Computed values

Ba4SrO5 (barium strontium oxide) (I4/m) was studied in PBE0, where its net magnetization equals 0.00 μ_B/atom. HfZr3Mn4Si4 (Pm) was studied in r²SCAN, where its net magnetization equals 0.00 μ_B/atom.